crystal & symmetry & system & method & remark & result \\
\hline
CH2CHCHCH2O* → CH2CHCCH2O* + H* on Ru(10-11) & - & - & harmonic transition-state theory on RPBE//rev-vdW-DF2 & - & base-10 logarithm of the forward reaction rate constant in s⁻¹ at 200 °C 11.9; base-10 logarithm of the forward reaction rate constant in s⁻¹ at 300 °C 12.2; base-10 logarithm of the forward reaction rate constant in s⁻¹ at 400 °C 12.3; log₁₀(k_−1/s⁻¹), reverse step, per site with θ = 1 for each reacting adsorbate, T = 300 °C 7.7 \\
monolayer of GeS isostructural with SnS & - & at -4% biaxial strain, uniform polarization reversal at fixed lattice & r2SCAN+rVV10 & not checked against measurements; the gap closes away from the polar form, so it's sensitive to the k-mesh & FE switching barrier height 491.72 meV per 4-atom cell \\
beta-Si3N4 & No. 176 & (P_Si–C_Si) defect complex, charge -3, C1 symmetry, local vibrational mode: the 3rd highest of 5 found about its light atoms, in a phonon gap & DFT-r2SCAN & its lab check passed, but had no case like this; the defect has a further local mode, which wasn't calculated; further local modes may be missing & ¹²C→¹³C isotope shift of the harmonic frequency for the defect's C atom -6.3 1/cm \\
the aqueous cleavage of the Si-O bond of Si(OSiH3)2(OH)-OSiH3 (a cluster model of SiO2) by HF with H3PO4 & - & 3 further explicit waters, etchant at 1 mol/L, its parts already together, associative path & ωB97M-V/SMD//B3LYP-D4 & this method missed its lab check & Eel(reactant complex) − Eel(separated reactants) -37.4 kJ mol⁻¹; Eel(TS1, Si-F formation) − Eel(separated reactants) -17.6 kJ mol⁻¹; first-intermediate (adduct) electronic energy relative to the free reactants -32.8 kJ mol⁻¹; electronic energy of TS2 (H transfer) relative to the separated reactants -27.3 kJ mol⁻¹; ΔE_elec of INT2 (adduct) vs. separated reactants -38.9 kJ mol⁻¹; ΔEel of the Si–O bond-breaking transition state TS3 vs. separated reactants -37.0 kJ mol⁻¹ \\
a-InGaZnO4 (low density, 4.75 g/cc) & - & O atom (bonded to 1 In, 1 Ga and 1 Zn at 1.78 to 2.14 Å), defect-free, quenched sample 5 & DFT-r2SCAN & such values missed their lab check; a learned potential made the glass; the sign means little, as η is near 1 & NQCC C_Q for ¹⁷O 3.76 MHz; quadrupole asymmetry parameter η 0.95 \\
a-In–Ga–Zn–O with cation ratio In:Ga:Zn = 10:1:1 & - & O atom (neighbours In at 2.09 Å (which has 5 O), In at 2.13 Å (4 O), Zn at 2.17 Å (4 O), In at 2.39 Å (5 O); 1.39 Å from the defect) at an O vacancy (charge +2; the missing O was bonded to 4 In; nearest metals In at 2.1 Å, In at 2.4 Å, In at 2.6 Å, In at 2.6 Å and Zn at 3.4 Å), 1 eV broadening, energy scale calibrated to ZnO's measured peak & LAK with a full core hole on r2SCAN geometries & not checked against measurements; a learned potential made the glass & O K-edge σ_abs at peak 1 of 3 1.27 Mb; X-ray absorption cross-section σ at the 2nd of 3 O K-edge peaks 0.63 Mb; σ_abs at the 3rd of 3 O K-edge peaks 0.35 Mb \\
amorphous ternary oxide containing indium and zinc in a mole ratio of 1 to 5 & - & Zn atom (bonded to 4 O; 3.62 Å from the defect) at an O vacancy holding two H (charge +2; as one H on metal and a hydroxyl; the missing O was bonded to 3 In; nearest metals In at 2.1 Å, In at 2.2 Å, In at 2.9 Å, Zn at 3.5 Å and In at 3.6 Å) & DFT-r2SCAN & such values missed their lab check; a learned potential made the glass & ⁶⁷Zn quadrupole coupling C_Q (eQV_zz/h) 23.0 MHz; quadrupole asymmetry parameter η 0.57 \\
*CCCHO + *O → *CCCO + *OH on Cu(111) & - & - & r2SCAN+rVV10//rev-vdW-DF2 & the same calculation in rev-vdW-DF2 missed its lab check & transition-state energy relative to the separately adsorbed reactants 1.07 eV \\
gas-phase abstraction Ir(MeCp)(chd) + H → Ir(cyclo[C(CH2)CHCHCHCH])(chd) + H2 & - & chd: 1,3-cyclohexadiene & PBE0-D3(BJ)//ωB97X-D3(BJ) & the same calculation in ωB97M-V missed its lab check on transition metals' reaction enthalpies & enthalpy of reaction at 298 K -43.5 kJ mol⁻¹ \\
clean NiSi(010) (Pnma setting, b the shortest axis) & - & Si atom (bonded to 3 H and N) of intact adsorbed trisilylamine, coverage 0.89 per nm² & r2SCAN ΔSCF on r2SCAN+rVV10 geometries & its lab check passed, but had no case like this; the thin slab distorts; the surface is metastable, as it has a lower form; partly dissociated, with a bond stretched by over 18%; at best metastable, as a reacted form is lower & EB(Si 2p3/2) (EF = 0, calibrated to one experimental line) 101.36 eV; XPS chemical shift of Si 2p3/2 from the substrate component 1.79 eV; initial-state term of ΔEB(Si 2p3/2) relative to the substrate line 0.33 eV; Si 2p3/2 XPS shift due to final-state effects, measured from the substrate's own peak 1.46 eV \\
gaseous FeCp2⁻ & - & quartet, anion of: bis(cyclopentadienyl)iron & ωB97X-D3(BJ) & the ion is at best metastable & smallest iron–carbon internuclear separation (central atom to ligand) 2.198 angstrom; maximum centre-to-ligand Fe–C distance 2.535 angstrom; Cp–Fe–Cp bond angle 180 deg \\
HCOOH adsorbed on amorphous Al2O3 with 7.2 OH per nm² & - & coverage 0.90 per nm², intact & r2SCAN+rVV10 & one small patch, and a learned potential made the glass; the surface is metastable, as it has a lower form; at best metastable, as a reacted form is lower in r2SCAN+rVV10 & shortest O-Al bond length between adsorbate and surface 1.97 angstrom; H-bond distance (shortest), adsorbate O-H donor, H···O acceptor 1.51 angstrom; largest O-H bond length change, adsorbed minus free molecule 0.066 angstrom; largest C-O bond length change, adsorbed minus free molecule -0.056 angstrom; largest C-H bond length change, adsorbed minus free molecule -0.005 angstrom \\
α-cristobalite SiO2(101) with 4.9 single silanols per nm² & - & O atom (in H5HfO3Si; bonded to Si and Hf) of the adsorbed product of the step Hf-O-H* + SiH3(NiPr2) → Hf-O-SiH3* + HNiPr2 (earlier: HfCl4 binds at O-H and loses Cl as HCl, then H2O replaces the grafted group's Cl with OH, releasing HCl (three times)), coverage 0.61 per nm² & PBEsol ΔSCF on r2SCAN+rVV10 geometries & its lab check passed, but had no case like this; the product may have lower forms & O 1s BE (vs. E_vac of the adsorbate-free surface, one-point calibration to experiment) 537.21 eV; XPS chemical shift of O 1s from the substrate component -0.74 eV \\
bare W(110) surface & - & one impact of a neutral 25 eV Ar atom, incident along the normal, aimed at a point 0.1 Å from the highest W atom, on a line that passes 0.10 Å from W at the top and 1.48 Å from W 2.1 Å below the top, slab at 0 K, depths below the host's highest atom, negative above it & r2SCAN molecular dynamics & one trajectory, not a mean & E_kin,proj(t = 1.2 fs) 25.02 eV; E_kin,proj(t = 7.1 fs) 24.99 eV; E_kin,proj(t = 13 fs) 24.87 eV; E_kin,proj(t = 19 fs) 24.00 eV; E_kin,proj(t = 25.3 fs) 14.00 eV; E_kin,proj(t = 29.6 fs) 0.56 eV \\
the gas-phase dissociative ionization e⁻ + Ge(SMe)4 → Ge(SMe)3⁺ + SMe + 2 e⁻ & - & - & ωB97M-V//ωB97X-D3(BJ) & not checked against measurements & thermochemical threshold at 0 K 9.36 eV \\
Mo(321) (stepped surface) with Ru on one top-plane Mo site & - & - & BEEF-vdW on rescaled rev-vdW-DF2 geometries & the same calculation in rev-vdW-DF2 missed its lab check on pure metals & substitutional formation energy E_form (Ru supplied by solid ruthenium, Mo removed to solid molybdenum) -0.30 eV; impurity segregation energy, E(this site) − E(same site type 4.0 Å deep) -0.80 eV \\
oxygen vacancy near the a-SiO2/a-InGaZnO4 interface & - & 3.1 Å into the amorphous InGaZnO4 from interface 2, at a site bonded to 1 Ga + 1 In + 1 Zn & HISS & one site in one model; shallow levels aren't counted; a lower structure may be missing & equilibrium trap charge state with EF at Ev of a-InGaZnO4 2 e; q(EF = E_CBM), a-InGaZnO4 0.00 e \\
gas-phase dissociative electron attachment e⁻ + Ag(CNMe) → Ag⁻ + CNMe & - & CNMe: methyl isocyanide & PBE0-D3(BJ)//ωB97X-D3(BJ) & not checked against measurements & thermochemical threshold at 0 K -0.81 eV \\
otherwise clean Ge(001)-2×1 & - & reaction PH2* → PH* + H* (decomposition of an adsorbed fragment; the group's H moves to a surface Ge atom that is two bonds from its site, and its P atom bonds to a surface Ge atom that is two bonds from its site) at the two atoms of one dimer (Ge-PH2 and Ge-H), 2.56 nm² cell & RPBE//r2SCAN+rVV10 & not checked against measurements; a bare dimer is flat rather than buckled in some state & ΔrE 0.78 eV; reaction energy to the product at the most stable site found 0.18 eV \\
the gas-phase dissociative ionization e⁻ + ZnEt(tBu) → Zn(tBu) + C2H5⁺ + 2 e⁻ & - & - & ωB97M-V//ωB97X-D3(BJ) & not checked against measurements & thermochemical threshold at 0 K 10.69 eV \\
gas-phase reaction ZnMe2(PH3) → ZnMe2 + PH3 & - & - & ωB97M(2)//PBE0-D3(BJ) & not checked against measurements; a ligand is only loosely held & bond dissociation enthalpy (BDE) at 298 K 6.3 kJ mol⁻¹ \\
a-In–Ga–Zn–O with cation ratio In:Ga:Zn = 1:2:1 & - & O atom (bonded to 1 In and 2 Ga; to 1 In and 3 Ga without the defect; 3.52 Å from the defect) at interstitial H (charge -1; as a hydroxyl; nearest metals Ga at 2.5 Å, Ga at 2.6 Å, Zn at 2.6 Å, In at 2.8 Å and Ga at 2.8 Å) & HSE06 on r2SCAN geometries & such values missed their lab check; a learned potential made the glass; it may ionize in a larger cell; metals trap two of the electrons, and in HSE06 such forms are almost never as stable as charge +1 & NQCC C_Q for ¹⁷O 5.20 MHz \\
Cl-segregated Rh(111)/Ti(0001) coincidence interface & - & one solute atom per 1.00 nm², matched at 16:13 surface cells, rotated by 13.9°, Ti strained by 1.6% and 1.6% & RPBE & the same calculation in r2SCAN missed its lab check; an idealized interface, with no sites tried inside the Ti; a lower, rearranged form isn't counted; the conductor would break within itself first & Rice-Wang change in work of separation per solute atom, solute on the Ti fracture surface (negative if embrittling) -5.59 eV \\
amorphous ternary oxide containing indium and gallium in a mole ratio of 3 to 1 & - & In atom (with a share of the trapped electrons; neighbours O at 2.11, 2.12, 2.17 and 2.19 Å; nearest metal Ga at 2.91 Å; 2.16 Å from the defect) at an O vacancy (charge 0; the missing O was bonded to 2 In and 1 Ga; nearest metals Ga at 1.6 Å, In at 2.2 Å, In at 2.6 Å, Ga at 3.0 Å and In at 3.6 Å) & LAK on r2SCAN geometries & such values missed their lab check, which had only other elements; a learned potential made the glass & ¹¹⁵In quadrupole coupling C_Q (eQV_zz/h) -147 MHz; quadrupole asymmetry parameter η 0.82 \\
dissociation of CFCl2I into CFCl2 and I in the gas phase & - & - & PBE0-D3(BJ)//ωB97X-D3(BJ) & not checked against measurements & bond cleavage energy at 0 K 1.77 eV \\
amorphous ternary oxide containing gallium and zinc in a mole ratio of 5 to 1 & - & Ga atom (bonded to 5 O; 3.82 Å from the defect) at interstitial H (charge -1; as a hydroxyl; nearest metals Ga at 2.4 Å, Ga at 2.4 Å, Zn at 2.9 Å, Ga at 2.9 Å and Ga at 3.3 Å) & HSE06 on r2SCAN geometries & such values missed their lab check; a learned potential made the glass; metals trap two of the electrons, and in HSE06 such forms are almost never as stable as charge +1 & ⁷¹Ga quadrupole coupling constant (C_Q) 10.5 MHz \\
otherwise hydrogen-terminated Si(001) 2x1 surface & - & reaction CH3* + H* → CH4(g) (recombinative desorption) at the two atoms of one dimer (Ge-CH3 and Ge-H), 2.36 nm² cell & rev-vdW-DF2//r2SCAN+rVV10 & r2SCAN+rVV10 missed its lab check on barriers & reaction barrier 2.26 eV; Eb,rev referenced to the adsorbed products 1.56 eV \\
zincblende AlSb & - & Sn_Sb center & DD-RSH-CAM & this charge state isn't settled & shortest Sn–Al separation, defect charge +1 2.62 angstrom; off-centre displacement of the Sn atom at charge +1 0.08 angstrom \\
wurtzite AlN with compensating vacancies on 2.08% of the cation sites and compensating vacancies on 2.08% of the N sites & - & stress-free, Al47N47 cell, uniform polarization reversal through the layered hexagonal structure & r2SCAN+rVV10 & not checked against measurements & polarisation switching barrier 172.6 meV per formula unit; energy offset of the reversed-polarization state from the starting state, without dopant migration -0.1 meV per formula unit \\
gaseous HfBr3 & - & name: hafnium tribromide & CCSD(T)//ωB97X-D3(BJ) & not checked against measurements & IE_v 7.77 eV; adiabatic ionisation potential (AIP) 7.60 eV; vertical electron affinity 1.43 eV; electron affinity E(optimized neutral) − E(optimized anion) 1.50 eV; vertical photodetachment energy of the anion 1.56 eV \\
single gas-phase pair of neutral C and As atoms & - & lowest electronic state found, relative to the separate atoms & scalar-relativistic ωB97M-V & not checked against measurements & interaction energy ΔE_int at 1.5 Å -3.431 eV \\
interstitially incorporated Li in amorphous WO3 & - & Fermi level at mid-gap & PBEsol on r2SCAN geometries & not checked against measurements; a learned potential made the glass & thermodynamically stable charge state 1 e \\